Relaxed structures from a DFT study of the reaction O-ZnCl* + H2O → O-Zn(OH)* + HCl (co-reactant's ligand exchange; following O-H* + ZnCl2 → O-ZnCl* + HCl; the grafted Zn is bonded to one O and two OH of the surface) on hydroxylated β-Ga2O3(010), with 5.8 terminal OH and 5.8 bridging OH per nm²

They can include metastable forms and reference structures, such as a clean host or a free molecule. Learned potentials proposed many of the starting structures, and made any amorphous part.

A slab (ClGa48H33O89Zn), relaxed in r2SCAN+rVV10 with the first 64 atoms held:
172
Lattice="11.595 0 0 -2.9132 11.8541 0 0 0 27.5" pbc="T T F"
H 0.086 2.013 6
H 5.876 2.017 6.003
H 3.481 5.823 6.08
H 9.279 5.826 6.08
H 0.776 6.104 6.14
H 6.575 6.106 6.142
H 3.143 9.469 6.338
H 8.938 9.467 6.337
O 2.661 6.245 6.365
O 8.458 6.245 6.366
O -0.102 5.953 6.536
O 5.697 5.956 6.537
O 2.764 10.25 6.752
O 8.56 10.249 6.751
O -0.211 1.915 6.909
O 5.583 1.913 6.912
H -0.789 7.461 7.334
H 5.008 7.463 7.335
H 4.661 0.448 7.402
H 10.461 0.448 7.402
H -1.98 11.414 7.382
H 3.818 11.414 7.382
H 4.384 3.201 7.571
H 10.173 3.206 7.567
Ga 0.117 4.928 8.009
Ga 5.914 4.929 8.009
Ga 2.827 6.977 7.999
Ga 8.624 6.977 8
O 1.466 0.061 8.066
O 7.263 0.061 8.067
O -1.32 7.886 8.054
O 4.477 7.888 8.054
O 1.3 11.826 8.139
O 7.098 11.827 8.137
O 1.547 3.789 8.156
O 7.344 3.789 8.156
O 4.306 3.982 8.152
O 10.102 3.982 8.155
O 1.374 8.075 8.207
O 7.172 8.075 8.207
Ga 1.709 9.922 8.244
Ga 7.506 9.922 8.243
Ga 1.116 1.959 8.26
Ga 6.912 1.959 8.261
Ga 2.921 4.041 9.534
Ga 8.717 4.042 9.535
Ga 4.236 1.048 9.645
Ga 10.034 1.049 9.644
O 2.686 2.036 9.598
O 8.483 2.036 9.598
O 0.06 5.902 9.586
O 5.857 5.903 9.587
O 2.857 5.961 9.554
O 8.654 5.961 9.555
Ga -0.029 7.827 9.558
Ga 5.768 7.827 9.558
O 0.17 9.835 9.603
O 5.967 9.835 9.604
Ga -1.381 10.825 9.586
Ga 4.416 10.825 9.586
O 2.834 9.941 9.747
O 8.632 9.941 9.747
O 0.026 1.931 9.768
O 5.823 1.93 9.769
O -1.289 7.881 11.042
O 7.338 3.844 11.128
O 1.54 3.854 11.142
O 4.149 3.981 11.051
O 9.946 3.971 11.054
Ga -0.042 4.84 11.075
Ga 5.764 4.841 11.072
Ga 2.904 7.002 11.071
Ga 8.694 7.008 11.066
O 4.509 7.883 11.054
O 1.331 8.011 11.136
O 7.128 8.014 11.139
O 4.275 0.047 11.188
O 10.072 0.045 11.181
Ga 1.327 1.875 11.222
Ga 7.125 1.87 11.215
Ga 1.55 9.99 11.208
Ga 7.346 9.988 11.212
O -1.396 11.821 11.153
O 4.388 11.813 11.156
O 8.567 2.044 12.647
Ga 8.776 4.035 12.575
Ga 2.986 4.054 12.566
O 0.04 5.895 12.584
O 5.838 5.892 12.573
O 2.82 5.976 12.601
O 8.622 5.954 12.576
Ga -0.114 7.815 12.561
Ga 5.673 7.811 12.594
O 0.095 9.807 12.649
O 5.893 9.803 12.646
Ga 4.34 1.069 12.725
Ga 10.15 1.062 12.72
O 0.171 1.918 12.748
O 5.958 1.924 12.741
O 2.768 2.069 12.661
O 2.711 9.925 12.739
O 8.509 9.964 12.739
Ga -1.474 10.823 12.709
Ga 4.322 10.803 12.706
O 4.251 3.999 14.033
O 10.061 3.989 14.036
O -1.411 7.861 14.013
O 7.435 3.888 14.138
Ga 0.04 4.895 14.113
Ga 5.861 4.869 14.103
Ga 2.845 7.015 14.124
Ga 8.609 6.953 14.106
O 1.245 7.948 14.148
O 4.442 7.869 14.097
O 7.097 7.984 14.125
O 10.045 0.039 14.242
Ga 7.212 1.88 14.225
O 1.595 3.905 14.203
Ga 1.443 9.959 14.217
Ga 7.238 9.972 14.224
O 4.294 0.039 14.254
Ga 1.406 1.891 14.266
O -1.407 11.832 14.263
O 4.348 11.805 14.263
Ga 3.119 4.019 15.517
O 5.907 5.922 15.548
Ga -0.305 7.864 15.512
O 8.547 2.128 15.634
O 2.804 2.157 15.628
Ga 8.928 3.972 15.554
O 2.81 5.929 15.637
O 8.662 5.881 15.635
O 0.064 5.973 15.637
Ga 5.694 7.776 15.592
O 0.065 9.7 15.6
O 5.835 9.669 15.609
O 0.028 1.937 15.682
O 5.835 2.072 15.652
O 2.735 9.834 15.725
O 8.524 10.009 15.736
Ga 9.994 1.022 15.808
Ga 4.256 1.051 15.801
Ga 4.379 10.748 15.793
Ga -1.381 10.809 15.814
H -0.081 2.749 16.217
H -0.406 5.472 16.349
H 9.158 6.305 16.366
H 3.308 6.377 16.36
H 7.997 10.49 16.428
H 6.323 2.182 16.482
H 2.205 10.217 16.454
O 10.31 4.037 16.856
O -1.505 7.704 16.958
H 8.203 7.946 17.006
O 3.921 4.206 17.231
O 4.593 7.247 17.183
O 7.242 7.92 17.212
O 4.495 0.086 17.311
Zn 5.518 5.403 17.342
O 7.247 11.823 17.274
O -1.157 11.546 17.444
O 4.488 11.531 17.415
H 7.045 8.825 17.487
H 1.012 0.249 17.698
H 4.014 3.381 17.718
H 6.359 11.707 17.658
H 0.695 11.767 17.68
H 3.616 11.789 17.747
H 9.97 3.988 17.755
H -1.262 8.177 17.759
H 4.419 7.875 17.89
Cl 7.156 4.163 18.139

A slab (ClGa48H31O88Zn), relaxed in r2SCAN+rVV10 with the first 64 atoms held:
169
Lattice="11.595 0 0 -2.9132 11.8541 0 0 0 27.5" pbc="T T F"
H 0.086 2.013 6
H 5.876 2.017 6.003
H 3.481 5.823 6.08
H 9.279 5.826 6.08
H 0.776 6.104 6.14
H 6.575 6.106 6.142
H 3.143 9.469 6.338
H 8.938 9.467 6.337
O 2.661 6.245 6.366
O 8.458 6.245 6.366
O -0.102 5.953 6.536
O 5.697 5.956 6.538
O 2.764 10.25 6.752
O 8.56 10.249 6.75
O -0.211 1.915 6.909
O 5.583 1.913 6.912
H -0.789 7.461 7.334
H 5.008 7.463 7.335
H 4.661 0.448 7.402
H 10.461 0.448 7.402
H -1.98 11.414 7.382
H 3.818 11.414 7.382
H 4.384 3.201 7.571
H 10.173 3.206 7.567
Ga 0.117 4.928 8.009
Ga 5.914 4.929 8.009
Ga 2.827 6.977 7.999
Ga 8.624 6.977 8
O 1.466 0.061 8.066
O 7.262 0.062 8.067
O -1.32 7.886 8.054
O 4.476 7.888 8.054
O 1.3 11.826 8.138
O 7.098 11.827 8.137
O 1.547 3.789 8.156
O 7.344 3.789 8.156
O 4.306 3.982 8.152
O 10.102 3.982 8.155
O 1.374 8.075 8.206
O 7.172 8.075 8.206
Ga 1.709 9.922 8.244
Ga 7.506 9.922 8.244
Ga 1.116 1.959 8.26
Ga 6.912 1.959 8.261
Ga 2.921 4.041 9.534
Ga 8.717 4.042 9.535
Ga 4.236 1.048 9.644
Ga 10.034 1.049 9.644
O 2.686 2.036 9.598
O 8.483 2.036 9.598
O 0.06 5.902 9.586
O 5.857 5.903 9.587
O 2.857 5.961 9.554
O 8.654 5.961 9.554
Ga -0.03 7.827 9.558
Ga 5.768 7.827 9.558
O 0.17 9.834 9.603
O 5.967 9.835 9.604
Ga -1.381 10.825 9.586
Ga 4.416 10.825 9.586
O 2.834 9.941 9.747
O 8.632 9.941 9.747
O 0.026 1.931 9.768
O 5.823 1.93 9.769
O 4.146 3.974 11.049
O -1.287 7.875 11.045
O 4.505 7.892 11.045
O 7.338 3.843 11.133
O 1.538 3.852 11.136
O 9.941 3.979 11.063
Ga -0.043 4.839 11.072
Ga 5.761 4.833 11.063
Ga 2.904 7.005 11.067
Ga 8.695 7.004 11.07
O 1.331 8.011 11.141
O 7.13 8.015 11.135
O 4.274 0.047 11.188
O 10.074 0.047 11.185
Ga 1.325 1.871 11.223
Ga 7.128 1.87 11.219
Ga 1.551 9.992 11.21
Ga 7.349 9.991 11.214
O -1.398 11.817 11.155
O 4.393 11.814 11.157
Ga 2.972 4.047 12.56
Ga 8.776 4.043 12.593
O 0.051 5.89 12.584
O 5.828 5.9 12.553
O 2.83 5.972 12.59
O 8.611 5.961 12.584
Ga -0.113 7.81 12.565
Ga 5.678 7.816 12.571
O 5.898 9.802 12.643
Ga 4.347 1.07 12.726
Ga 10.152 1.059 12.73
O 0.165 1.929 12.747
O 5.966 1.925 12.747
O 2.767 2.059 12.656
O 8.574 2.05 12.655
O 0.097 9.8 12.652
O 2.71 9.931 12.741
O 8.516 9.949 12.743
Ga -1.469 10.818 12.711
Ga 4.325 10.803 12.709
O 4.249 3.994 14.01
O -1.394 7.829 14.023
O 10.03 4.041 14.074
Ga 0.039 4.872 14.1
Ga 5.86 4.862 14.07
Ga 8.609 6.948 14.126
Ga 2.846 7 14.116
O 4.409 7.904 14.065
O 7.085 7.973 14.132
Ga 7.229 1.883 14.235
O 1.596 3.888 14.186
O 7.431 3.902 14.153
O 1.253 7.944 14.169
Ga 1.451 9.962 14.225
Ga 7.255 9.969 14.233
O 4.291 0.04 14.254
O 10.071 0.032 14.254
Ga 1.408 1.895 14.267
O -1.423 11.834 14.263
O 4.368 11.807 14.263
Ga 3.173 4.006 15.518
O 5.764 5.934 15.49
Ga 5.637 7.797 15.52
Ga -0.297 7.875 15.53
O 5.84 2.057 15.647
O 8.574 2.144 15.624
O 2.82 2.16 15.629
Ga 8.899 4.013 15.621
O 2.772 5.917 15.645
O 0.055 9.715 15.586
O 5.858 9.674 15.596
O 0.033 1.956 15.671
O 0.161 5.941 15.66
O 8.626 5.939 15.688
O 2.756 9.841 15.723
O 8.553 9.911 15.75
Ga 4.262 1.039 15.809
Ga 10.008 1.026 15.82
Ga -1.393 10.821 15.815
Ga 4.402 10.76 15.802
H 1.836 5.974 15.944
H -0.072 2.766 16.21
H -0.371 5.436 16.344
H 9.153 6.434 16.377
H 6.32 2.203 16.478
H 2.23 10.197 16.468
H 8.013 10.328 16.465
O 10.362 4.079 16.843
O -1.318 7.537 17.034
O 3.979 4.22 17.227
O 4.49 0.079 17.32
Zn 5.562 5.433 17.318
O 7.299 11.833 17.278
O 5.338 7.419 17.379
O -1.19 11.553 17.444
O 4.512 11.57 17.406
H -1.683 8.32 17.455
H 0.928 0.164 17.73
H 4.086 3.395 17.713
H 6.426 11.7 17.686
H 0.695 11.761 17.698
H 3.637 11.799 17.749
H 10.076 4.103 17.762
Cl 7.242 4.084 17.922
H 5.4 8.101 18.052

A slab (Ga48H32O89Zn), relaxed in r2SCAN+rVV10 with the first 64 atoms held:
170
Lattice="11.595 0 0 -2.9132 11.8541 0 0 0 27.5" pbc="T T F"
H 0.086 2.013 6
H 5.876 2.017 6.003
H 3.481 5.823 6.08
H 9.279 5.826 6.08
H 0.776 6.104 6.14
H 6.575 6.106 6.142
H 3.143 9.469 6.338
H 8.938 9.467 6.337
O 2.661 6.245 6.365
O 8.458 6.245 6.366
O -0.102 5.953 6.536
O 5.697 5.956 6.537
O 2.764 10.25 6.752
O 8.56 10.249 6.751
O -0.211 1.915 6.909
O 5.583 1.913 6.912
H -0.789 7.461 7.334
H 5.008 7.463 7.335
H 4.661 0.448 7.402
H 10.461 0.448 7.402
H -1.98 11.414 7.382
H 3.818 11.414 7.382
H 4.384 3.201 7.571
H 10.173 3.206 7.567
Ga 0.117 4.928 8.009
Ga 5.914 4.929 8.009
Ga 2.827 6.977 7.999
Ga 8.624 6.977 8
O 1.466 0.061 8.066
O 7.263 0.061 8.067
O -1.32 7.886 8.054
O 4.477 7.888 8.054
O 1.3 11.826 8.139
O 7.098 11.827 8.137
O 1.547 3.789 8.156
O 7.344 3.789 8.156
O 4.306 3.982 8.152
O 10.102 3.982 8.155
O 1.374 8.075 8.207
O 7.172 8.075 8.207
Ga 1.709 9.922 8.244
Ga 7.506 9.922 8.243
Ga 1.116 1.959 8.26
Ga 6.912 1.959 8.261
Ga 2.921 4.041 9.534
Ga 8.717 4.042 9.535
Ga 4.236 1.048 9.645
Ga 10.034 1.049 9.644
O 2.686 2.036 9.598
O 8.483 2.036 9.598
O 0.06 5.902 9.586
O 5.857 5.903 9.587
O 2.857 5.961 9.554
O 8.654 5.961 9.555
Ga -0.029 7.827 9.558
Ga 5.768 7.827 9.558
O 0.17 9.835 9.603
O 5.967 9.835 9.604
Ga -1.381 10.825 9.586
Ga 4.416 10.825 9.586
O 2.834 9.941 9.747
O 8.632 9.941 9.747
O 0.026 1.931 9.768
O 5.823 1.93 9.769
Ga 5.756 4.819 11.045
O -1.286 7.87 11.046
O 4.5 7.903 11.044
O 7.336 3.843 11.136
O 1.537 3.852 11.133
O 4.137 3.969 11.053
O 9.936 3.983 11.075
Ga -0.046 4.838 11.073
Ga 2.908 6.997 11.077
Ga 8.693 7.002 11.071
O 1.334 8.004 11.143
O 7.13 8.019 11.135
O 4.277 0.045 11.187
O 10.078 0.045 11.184
Ga 1.323 1.871 11.225
Ga 7.132 1.876 11.22
Ga 1.551 9.99 11.209
Ga 7.358 9.99 11.214
O -1.399 11.816 11.156
O 4.397 11.818 11.15
O 5.822 5.913 12.514
Ga 2.955 4.042 12.571
Ga 8.784 4.045 12.625
O 0.054 5.88 12.59
O 2.853 5.972 12.61
O 8.603 5.966 12.588
Ga -0.104 7.8 12.562
Ga 5.67 7.825 12.568
O 5.907 9.805 12.646
Ga 4.351 1.069 12.725
Ga 10.157 1.061 12.726
O 2.764 2.046 12.656
O 8.581 2.053 12.656
O 0.103 9.794 12.651
O 2.715 9.931 12.735
O 8.528 9.949 12.744
Ga -1.459 10.823 12.716
Ga 4.329 10.801 12.692
O 0.163 1.939 12.751
O 5.973 1.914 12.751
O 4.274 3.933 13.987
Ga 5.86 4.849 13.998
O -1.369 7.834 14.025
O 9.988 4.077 14.133
Ga 0.026 4.847 14.104
Ga 2.88 6.986 14.149
Ga 8.633 6.962 14.12
O 4.419 7.937 14.086
O 7.096 7.982 14.128
O 4.28 0.026 14.245
O 10.092 0.029 14.249
Ga 7.243 1.89 14.236
O 1.606 3.889 14.168
O 7.413 3.893 14.151
O 1.283 7.935 14.184
Ga 1.458 9.95 14.218
Ga 7.26 9.974 14.227
O 4.393 11.8 14.239
Ga 1.427 1.918 14.272
O -1.417 11.848 14.269
O 5.644 5.925 15.397
Ga 3.287 4.019 15.548
Ga 5.707 7.783 15.519
Ga -0.262 7.861 15.529
O 8.599 2.133 15.615
O 0.063 9.711 15.579
O 5.863 9.676 15.636
O 5.924 1.909 15.75
O 0.065 1.97 15.686
O 2.856 2.19 15.655
Ga 8.82 4.045 15.736
O 0.178 5.93 15.655
O 2.77 5.878 15.675
O 8.609 6.019 15.708
O 2.756 9.849 15.742
O 8.556 9.9 15.74
Ga 4.263 1.02 15.803
Ga 10.041 1.044 15.799
Ga -1.388 10.809 15.803
Ga 4.402 10.757 15.768
H 1.806 5.898 15.903
H -0.076 2.796 16.198
H -0.36 5.409 16.334
H 6.479 1.436 16.414
H 9.159 6.515 16.377
H 2.21 10.243 16.458
H 8.018 10.309 16.459
O 10.405 4.098 16.84
O -1.264 7.554 17.055
O 4.283 4.181 17.176
Zn 5.977 5.297 17.153
O 4.424 0.018 17.308
O 7.528 4.155 17.263
O 4.365 11.813 17.264
O 7.293 11.852 17.272
O 5.823 7.308 17.381
H 7.289 3.244 17.468
H -1.592 8.356 17.473
O -1.223 11.515 17.451
H 0.9 0.148 17.715
H 4.315 3.346 17.655
H 0.615 11.713 17.662
H 3.529 11.674 17.735
H 6.419 11.734 17.673
H 10.175 4.146 17.773
H 6.073 7.953 18.046

A slab (ClGa48H33O89Zn), relaxed in r2SCAN+rVV10 with the first 64 atoms held:
172
Lattice="11.595 0 0 -2.9132 11.8541 0 0 0 27.5" pbc="T T F"
H 0.086 2.013 6
H 5.876 2.017 6.003
H 3.481 5.823 6.08
H 9.279 5.826 6.08
H 0.776 6.104 6.14
H 6.575 6.106 6.142
H 3.143 9.469 6.338
H 8.938 9.467 6.337
O 2.661 6.245 6.365
O 8.458 6.245 6.366
O -0.102 5.953 6.536
O 5.697 5.956 6.537
O 2.764 10.25 6.752
O 8.56 10.249 6.751
O -0.211 1.915 6.909
O 5.583 1.913 6.912
H -0.789 7.461 7.334
H 5.008 7.463 7.335
H 4.661 0.448 7.402
H 10.461 0.448 7.402
H -1.98 11.414 7.382
H 3.818 11.414 7.382
H 4.384 3.201 7.571
H 10.173 3.206 7.567
Ga 0.117 4.928 8.009
Ga 5.914 4.929 8.009
Ga 2.827 6.977 7.999
Ga 8.624 6.977 8
O 1.466 0.061 8.066
O 7.263 0.061 8.067
O -1.32 7.886 8.054
O 4.477 7.888 8.054
O 1.3 11.826 8.139
O 7.098 11.827 8.137
O 1.547 3.789 8.156
O 7.344 3.789 8.156
O 4.306 3.982 8.152
O 10.102 3.982 8.155
O 1.374 8.075 8.207
O 7.172 8.075 8.207
Ga 1.709 9.922 8.244
Ga 7.506 9.922 8.243
Ga 1.116 1.959 8.26
Ga 6.912 1.959 8.261
Ga 2.921 4.041 9.534
Ga 8.717 4.042 9.535
Ga 4.236 1.048 9.645
Ga 10.034 1.049 9.644
O 2.686 2.036 9.598
O 8.483 2.036 9.598
O 0.06 5.902 9.586
O 5.857 5.903 9.587
O 2.857 5.961 9.554
O 8.654 5.961 9.555
Ga -0.029 7.827 9.558
Ga 5.768 7.827 9.558
O 0.17 9.835 9.603
O 5.967 9.835 9.604
Ga -1.381 10.825 9.586
Ga 4.416 10.825 9.586
O 2.834 9.941 9.747
O 8.632 9.941 9.747
O 0.026 1.931 9.768
O 5.823 1.93 9.769
O 9.948 3.971 11.048
O -1.283 7.885 11.047
O 7.336 3.848 11.117
O 1.542 3.858 11.143
O 4.15 3.988 11.058
Ga -0.043 4.843 11.077
Ga 5.766 4.85 11.081
Ga 2.905 7.001 11.073
Ga 8.7 7.017 11.059
O 4.515 7.873 11.066
O 1.334 8.009 11.135
O 7.127 8.013 11.141
O 4.272 0.042 11.184
O 10.069 0.043 11.182
Ga 1.325 1.879 11.22
Ga 7.124 1.87 11.211
Ga 1.549 9.985 11.207
Ga 7.345 9.986 11.211
O -1.397 11.823 11.153
O 4.388 11.813 11.153
O 8.565 2.049 12.635
Ga 8.761 4.043 12.554
Ga 2.986 4.061 12.57
O 0.051 5.903 12.582
O 5.842 5.886 12.597
O 2.829 5.98 12.61
O 8.628 5.959 12.56
Ga -0.109 7.818 12.576
Ga 5.679 7.804 12.611
O 0.092 9.806 12.639
O 5.89 9.795 12.65
Ga 4.333 1.069 12.715
Ga 10.145 1.065 12.72
O 0.166 1.924 12.742
O 5.944 1.93 12.727
O 2.765 2.079 12.665
O 2.715 9.909 12.74
O 8.506 9.958 12.738
Ga -1.478 10.82 12.707
Ga 4.32 10.8 12.698
O 10.072 4.013 13.999
O -1.405 7.853 14.033
O 7.403 3.865 14.106
O 4.245 4.012 14.066
Ga 0.046 4.931 14.125
Ga 5.85 4.876 14.134
Ga 8.628 6.945 14.103
Ga 2.845 7.033 14.127
O 4.479 7.813 14.139
O 7.099 7.969 14.147
O 4.287 0.039 14.238
O 10.048 0.047 14.244
Ga 7.194 1.888 14.211
O 1.585 3.914 14.209
O 1.244 7.949 14.158
Ga 1.435 9.958 14.211
Ga 7.232 9.979 14.22
O 4.349 11.816 14.239
Ga 1.391 1.891 14.259
O -1.427 11.836 14.257
Ga 3.078 4.012 15.521
Ga 8.979 3.96 15.501
O 2.794 2.149 15.623
O 8.548 2.138 15.613
O 8.531 5.829 15.608
O 2.785 5.928 15.635
Ga 5.734 7.813 15.644
Ga -0.341 7.889 15.575
O 0.058 9.736 15.559
O 5.828 9.701 15.592
O 0.011 1.954 15.661
O 5.857 2.022 15.708
O 5.989 5.881 15.654
O -0.012 5.987 15.655
O 2.736 9.842 15.726
O 8.521 9.961 15.71
Ga 4.245 1.039 15.79
Ga 9.988 1.019 15.821
H 7.549 5.866 15.826
Ga -1.407 10.811 15.807
Ga 4.371 10.772 15.778
H -0.039 2.721 16.26
H -0.522 5.493 16.348
H 3.199 6.409 16.381
H 2.189 10.223 16.445
H 6.42 1.756 16.458
H 7.986 10.326 16.455
O 10.266 4.03 16.87
H 8.285 8.031 16.964
O -1.368 7.87 17.108
O 4.557 7.339 17.156
O 7.331 7.889 17.168
O 4.429 0.058 17.3
O 3.851 4.192 17.251
O 4.389 11.742 17.309
O 7.27 11.851 17.293
Zn 5.309 5.465 17.452
O -1.219 11.503 17.459
H 3.933 3.371 17.746
H 9.893 4.187 17.744
H -1.146 8.606 17.689
H 0.625 11.748 17.665
H 3.511 11.744 17.718
H 6.406 11.715 17.712
H 0.882 0.066 17.771
H 7.343 7.135 17.786
H 4.474 7.983 17.866
Cl 6.967 5.102 18.81

A slab (ClGa48H33O89Zn), relaxed in r2SCAN+rVV10 with the first 64 atoms held:
172
Lattice="11.595 0 0 -2.9132 11.8541 0 0 0 27.5" pbc="T T F"
H 0.086 2.013 6
H 5.876 2.017 6.003
H 3.481 5.823 6.08
H 9.279 5.826 6.08
H 0.776 6.104 6.14
H 6.575 6.106 6.142
H 3.143 9.469 6.338
H 8.938 9.467 6.337
O 2.661 6.245 6.365
O 8.458 6.245 6.366
O -0.102 5.953 6.536
O 5.697 5.956 6.537
O 2.764 10.25 6.752
O 8.56 10.249 6.751
O -0.211 1.915 6.909
O 5.583 1.913 6.912
H -0.789 7.461 7.334
H 5.008 7.463 7.335
H 4.661 0.448 7.402
H 10.461 0.448 7.402
H -1.98 11.414 7.382
H 3.818 11.414 7.382
H 4.384 3.201 7.571
H 10.173 3.206 7.567
Ga 0.117 4.928 8.009
Ga 5.914 4.929 8.009
Ga 2.827 6.977 7.999
Ga 8.624 6.977 8
O 1.466 0.061 8.066
O 7.263 0.061 8.067
O -1.32 7.886 8.054
O 4.477 7.888 8.054
O 1.3 11.826 8.139
O 7.098 11.827 8.137
O 1.547 3.789 8.156
O 7.344 3.789 8.156
O 4.306 3.982 8.152
O 10.102 3.982 8.155
O 1.374 8.075 8.207
O 7.172 8.075 8.207
Ga 1.709 9.922 8.244
Ga 7.506 9.922 8.243
Ga 1.116 1.959 8.26
Ga 6.912 1.959 8.261
Ga 2.921 4.041 9.534
Ga 8.717 4.042 9.535
Ga 4.236 1.048 9.645
Ga 10.034 1.049 9.644
O 2.686 2.036 9.598
O 8.483 2.036 9.598
O 0.06 5.902 9.586
O 5.857 5.903 9.587
O 2.857 5.961 9.554
O 8.654 5.961 9.555
Ga -0.029 7.827 9.558
Ga 5.768 7.827 9.558
O 0.17 9.835 9.603
O 5.967 9.835 9.604
Ga -1.381 10.825 9.586
Ga 4.416 10.825 9.586
O 2.834 9.941 9.747
O 8.632 9.941 9.747
O 0.026 1.931 9.768
O 5.823 1.93 9.769
O 9.947 3.973 11.049
O -1.289 7.883 11.041
O 1.543 3.851 11.141
O 7.339 3.85 11.126
O 4.151 3.982 11.053
Ga -0.038 4.837 11.07
Ga 5.764 4.849 11.081
Ga 2.905 6.999 11.074
Ga 8.694 7.011 11.064
O 4.511 7.878 11.059
O 1.332 8.009 11.137
O 7.127 8.014 11.14
O 4.276 0.045 11.185
O 10.07 0.046 11.183
Ga 1.328 1.873 11.221
Ga 7.125 1.873 11.212
Ga 1.549 9.988 11.207
Ga 7.345 9.987 11.213
O -1.397 11.817 11.156
O 4.387 11.817 11.152
O 8.565 2.052 12.645
Ga 2.994 4.048 12.571
Ga 8.771 4.044 12.561
O 0.047 5.897 12.575
O 5.84 5.893 12.588
O 2.827 5.969 12.603
O 8.627 5.962 12.577
Ga -0.116 7.815 12.562
Ga 5.672 7.811 12.606
O 0.093 9.806 12.645
O 5.889 9.805 12.64
Ga 4.344 1.068 12.719
Ga 10.147 1.064 12.722
O 0.172 1.914 12.747
O 5.952 1.94 12.735
O 2.769 2.062 12.66
O 2.71 9.923 12.739
O 8.501 9.962 12.748
Ga -1.479 10.817 12.712
Ga 4.318 10.805 12.698
O 4.266 3.986 14.044
O 10.074 3.985 14.007
O -1.4 7.861 14.021
O 7.433 3.905 14.141
Ga 0.055 4.887 14.094
Ga 5.858 4.895 14.137
Ga 2.85 7.01 14.125
Ga 8.611 6.969 14.106
O 4.446 7.86 14.107
O 7.088 7.984 14.135
O 4.281 0.037 14.244
Ga 7.202 1.9 14.217
O 1.607 3.895 14.188
O 1.253 7.947 14.154
Ga 1.437 9.959 14.214
Ga 7.215 9.976 14.224
O 4.351 11.826 14.238
O 10.055 0.046 14.251
Ga 1.407 1.883 14.263
O -1.431 11.821 14.273
Ga 3.119 4.011 15.515
Ga 8.959 3.988 15.513
Ga -0.275 7.852 15.521
O 2.805 2.149 15.627
O 8.544 2.152 15.629
O 0.069 5.945 15.616
O 2.798 5.914 15.631
O 5.874 5.913 15.607
O 8.667 5.894 15.635
Ga 5.676 7.795 15.635
O 0.055 9.704 15.586
O 5.808 9.697 15.575
O 0.023 1.957 15.67
O 5.864 2.026 15.707
O 2.726 9.856 15.73
Ga 4.254 1.041 15.796
Ga 9.989 1.045 15.809
O 8.499 9.959 15.783
Ga -1.401 10.792 15.818
Ga 4.364 10.778 15.773
H -0.045 2.742 16.244
H -0.398 5.464 16.34
H 9.175 6.345 16.347
H 3.246 6.392 16.368
H 2.184 10.246 16.45
H 6.427 1.777 16.462
H 7.971 10.486 16.451
H 7.95 8.459 16.798
O 10.266 4.039 16.875
O -1.357 7.616 17.013
O 7.175 7.966 17.131
O 3.902 4.18 17.243
O 4.488 7.311 17.159
O 4.445 0.056 17.303
O 4.415 11.738 17.31
O 7.276 11.833 17.259
Zn 5.379 5.459 17.411
H 7.491 7.139 17.534
O -1.197 11.508 17.458
H 3.974 3.359 17.739
H -1.345 8.317 17.67
H 0.64 11.745 17.665
H 3.545 11.746 17.734
H 6.41 11.673 17.667
H 0.929 0.125 17.754
H 9.903 4.075 17.766
H 4.395 7.947 17.874
Cl 7.119 5.071 18.663
